ZnN6 (space group C2) by SOGGA => hole effective mass mh* harmonically averaged over directions 1.761 m₀
tetragonal Ca4AsBiO (space group I4mm, No. 107), F_O, 1-in-5 replacement by PBEsol => calculated widest band gap in the vicinity of the Fermi level 1.070 eV, calculated energy gap between occupied and unoccupied states 0.000 eV
trigonal Ni-Ag-In-Bi compound Ni2Ag2In5Bi (space group P3m1, No. 156), (11-20) surface plane, 4.5 Å thick layer by HISS => calculated E_gap 0.00 eV
monoclinic AlGa2In3P4Sb2 (space group Cm, No. 8) by r2SCAN => density ρ 4.701 g/cm3, avg. NN distance rNN 2.477 Å, a-axis length 21.78 Å, b-axis lattice constant 4.168 Å, cell length c 7.246 Å, lattice parameter β (conventional cell) 109.4 deg